Calculated properties

Crystal  Symmetry  System  Theory  Remark  Conduction-band effective mass [m_0]  experiment
CsBiSSe  R3m  -  DFT-PBEsol  -  0.19  -
C$_4$H$_{10}$F$_4$GeS$_2$  P2$_1$/c  external pressure of 6 GPa  r²SCAN+rVV10  -  1.53  -
51R-silicon carbide  -  +3.6% strain applied along the [0001] axis  DFT (r2SCAN)  doubtful: the result may have an error that comes from the set-up or the analysis  0.60  unstrained SiC (α, wurtzite, P63mc): electron mass 0.6 m_e
Cs$_6$TaNbTe$_8$  P$\bar{4}$3m  -  DFT (r2SCAN)  -  0.92  -